When a (1 0 0)-oriented surface of Mg2PtPd3 (space group Cmmm, no. 65) (film thickness 4.0 Å) is calculated with DFT-r2SCAN (remark: doubtful), the N(E) within ~0.2 eV of E_F is 0.614 states/eV per atom.
When Sr8Ca (space group I4/mmm, no. 139) is calculated with BLYP, the N(E) within ~0.2 eV of E_F is 1.399 states/eV per atom.
We ran rev-vdW-DF2 on the (010) surface of MoAs2 (space group C2/m) (9.8 Å film) and found that its N(E) within ~0.2 eV of E_F is 0.558 states/eV per atom.
When TiMnRuAl (space group F-43m, no. 216) is calculated with DFT-HSE06, the N(E) within ~0.2 eV of E_F is 0.406 states/eV per atom, the spin polarization ratio near the Fermi energy is 1.57 % and the maximum spin magnetic moment on a single atom is 3.986 μB.
We ran DFT-HSE06 on a (11-20)-oriented surface of IrCo2NiGa4 (space group R-3m, no. 166) (film thickness 10.3 Å) (remark: doubtful: the cells may be in different spin or electronic states, so their differences needn't come from the stated change) and found that its N(E) within ~0.2 eV of E_F is 0.259 states/eV per atom and its spin polarization ratio near the Fermi energy is -5.27 %.
We ran r2SCAN+D3(BJ)-ATM on a (0 1 0)-oriented surface of MgAg5Ga6 (space group C2/m, no. 12) (film thickness 8.8 Å) (remark: doubtful) and found that its N(E) within ~0.2 eV of E_F is 0.322 states/eV per atom.
We ran DFT-HSE06 on a (010) film of FePd5 (about 11 Å thick, with Ni for the outermost Pd) (remark: doubtful) and found that its N(E) within ~0.2 eV of E_F is 0.423 states/eV per atom.
When the (100) surface of BaFeCoP2 (space group I-4m2) (7.4 Å film) is calculated with DFT-PBEsol, the N(E) within ~0.2 eV of E_F is 0.737 states/eV per atom, the spin polarization ratio near the Fermi energy is -20.40 % and the maximum spin magnetic moment on a single atom is 1.560 μB.